First-principles data

compound; symmetry; functional; compression modulus [GPa]
AgMg2InS4; Cm; r2SCAN; 55